Calculated properties

We ran r²SCAN on RbSbTe2 in R3m and found that its me* is 0.16 mₑ.
When Cs2SiCl5I in I4mm is calculated with PBEsol+D3, the me* is 0.56 mₑ.
We ran PBEsol on ordered BeSiP1.5Sb0.5 in C2 and found that its me* is 0.27 mₑ.
We ran TM on ordered Mg0.25Zn0.75Se in Pmm2 and found that its me* is 0.14 mₑ.